First-principles data

1. otherwise clean GaAs(001)-c(4×4)α, reaction H2(g) + Cl* → H* + HCl(g) (exchange with a surface group; the molecule's H atom bonds to the surface group's Cl atom, and the rest of the molecule stays on the surface) at a surface Ga atom, a neighbouring As bears H, the dimer is the middle one of its block, 1.28 nm² cell: transition-state theory on RPBE//r²SCAN+rVV10 (remark: not checked against measurements) log10 r (r in s⁻¹ per free site), from the gas phase at 1 Torr and 400 °C -7.6, log10 r (r in s⁻¹ per free site), from the gas phase at 1 Torr and 550 °C -5.4, log10 r (r in s⁻¹ per free site), from the gas phase at 1 Torr and 700 °C -3.9
2. diamond(111) bearing one H atom on each of its top C atoms, etch step (*C)3CH + H2O(g) → (*C)2CH(OH) + *CH (H2O breaking the C-C back bond), periodic slab with a lateral area of 0.88 nm²: transition-state theory on rev-vdW-DF2//r²SCAN+rVV10 (remark: r2SCAN+rVV10 missed its lab check on barriers) log₁₀ of the barrier-crossing rate (s⁻¹ per free site) from the gas phase at 25 °C and 1 Torr -101.6, log₁₀ of the barrier-crossing rate (s⁻¹ per free site) from the gas phase at 250 °C and 1 Torr -56.7, log₁₀ of the barrier-crossing rate (s⁻¹ per free site) from the gas phase at 600 °C and 1 Torr -32.7, log10(k/s⁻¹) for barrier crossing from the adsorbed state at 25 °C -95.9
3. Ge(110), with one H on each top Ge atom, etch step (*Ge)(*GeH)2GeCl + H2O(g) → (*Ge)(*GeH)GeCl(OH) + *GeH2 (H2O breaking the Ge-Ge chain bond), 1.36 nm² cell: transition-state theory on r²SCAN+rVV10 (remark: this method missed its lab check on barriers) log₁₀ of the barrier-crossing rate (s⁻¹ per free site) from the gas phase at 25 °C and 1 Torr -33.7, log₁₀ of the barrier-crossing rate (s⁻¹ per free site) from the gas phase at 250 °C and 1 Torr -18.2, log₁₀ of the barrier-crossing rate (s⁻¹ per free site) from the gas phase at 600 °C and 1 Torr -9.8, log10(k/s⁻¹) for barrier crossing from the adsorbed state at 25 °C -28.6, log10(k/s⁻¹) for barrier crossing from the adsorbed state at 250 °C -11.9
4. H-covered Si(111) with one adatom bound to each topmost Si, etch step (*Si)3Si(CH3) + HCl(g) → (*Si)2SiCl(CH3) + *SiH (HCl breaking the Si-Si back bond), periodic slab with a lateral area of 1.15 nm²: transition-state theory on HSE06-D3(BJ)//r²SCAN+rVV10 (remark: r2SCAN+rVV10 missed its lab check on barriers; a lower path may exist) log₁₀ of the barrier-crossing rate (s⁻¹ per free site) from the gas phase at 25 °C and 1 Torr -26.6, log₁₀ of the barrier-crossing rate (s⁻¹ per free site) from the gas phase at 250 °C and 1 Torr -13.9, log₁₀ of the barrier-crossing rate (s⁻¹ per free site) from the gas phase at 600 °C and 1 Torr -7.0, log10(k/s⁻¹) for barrier crossing from the adsorbed state at 25 °C -20.6, log10(k/s⁻¹) for barrier crossing from the adsorbed state at 250 °C -6.8